Computed values

[r²SCAN with HSE06 band edges] 4H-SiC (P63mc), interstitial Pd (remark: a lower state may be missing; such peaks were too low in GaN): PL peak position for radiative electron capture by the +1 charge state = 1.61 eV